First-principles data

crystal  case  theory  remark  Arrhenius activation energy at 250 °C, relative to the adsorbed state [eV]  lg(A/s⁻¹) for the forward reaction of the adsorbed reactant, T = 250 °C  decadic logarithm of the rate coefficient in s⁻¹ for reaction out of the adsorbed state at 250 °C  log10 kr (reverse reaction, kr in s⁻¹) at 250 °C  log10 of the probability of reaction per gas-surface collision at 250 °C
bare Cu(111)  reaction Hf(NMe2)4 → C8H23HfN4* + H* (by C-H scission; Hf(NMe2)4 = tetrakis(dimethylamido)hafnium) at a full inhibitor layer of diethyl sulfide (bound by Et2S → C4H9S* + ½ H2; 2.7 per nm²), less one molecule per cell,, 1.48 nm² cell, gas at 10 Pa  transition-state theory on r²SCAN+rVV10  not checked against measurements; with estimated vibrations  1.08  9.9  -0.5  8.5  -10.7